Calculated properties

When BeAlAsTe in #160 (temperature: 450) is calculated with Boltzmann equation in r2SCAN, the Tr(κL)/3 at 450 K from DFT (r2SCAN) and the Boltzmann transport equation is 34.31 W/mK, the minimum over directions of the lattice thermal conductivity κl at 450 K from r2SCAN Boltzmann transport is 28.66 W/mK, the κL anisotropy (max/min) at 450 K from the r²SCAN phonon BTE is 1.30, the average phonon broadening relative to mode frequency at 450 K from the BTE with the r2SCAN functional is 0.59 % and the relative coherence contribution to the lattice thermal conductivity at 450 K (BTE, r2SCAN) is 0.21 %.
We ran Boltzmann equation in r2SCAN on BeGeP₂ in #122 (temperature: 450) and found that its Tr(κL)/3 at 450 K from DFT (r2SCAN) and the Boltzmann transport equation is 42.47 W/mK, its minimum over directions of the lattice thermal conductivity κl at 450 K from r2SCAN Boltzmann transport is 41.78 W/mK, its κL anisotropy (max/min) at 450 K from the r²SCAN phonon BTE is 1.05, its average phonon broadening relative to mode frequency at 450 K from the BTE with the r2SCAN functional is 0.39 % and its relative coherence contribution to the lattice thermal conductivity at 450 K (BTE, r2SCAN) is 0.54 %.
When Mg2SeS in P-4m2 (temperature: 450) is calculated with Boltzmann equation in r2SCAN, the Tr(κL)/3 at 450 K from DFT (r2SCAN) and the Boltzmann transport equation is 12.98 W/mK, the minimum over directions of the lattice thermal conductivity κl at 450 K from r2SCAN Boltzmann transport is 11.08 W/mK, the κL anisotropy (max/min) at 450 K from the r²SCAN phonon BTE is 1.26, the average phonon broadening relative to mode frequency at 450 K from the BTE with the r2SCAN functional is 1.25 % and the relative coherence contribution to the lattice thermal conductivity at 450 K (BTE, r2SCAN) is 0.78 %.
When Be₄SeO₇ in #216 (temperature: 450) is calculated with Boltzmann equation in r2SCAN, the Tr(κL)/3 at 450 K from DFT (r2SCAN) and the Boltzmann transport equation is 27.47 W/mK, the minimum over directions of the lattice thermal conductivity κl at 450 K from r2SCAN Boltzmann transport is 27.47 W/mK, the κL anisotropy (max/min) at 450 K from the r²SCAN phonon BTE is 1.00, the average phonon broadening relative to mode frequency at 450 K from the BTE with the r2SCAN functional is 0.94 % and the relative coherence contribution to the lattice thermal conductivity at 450 K (BTE, r2SCAN) is 4.11 %.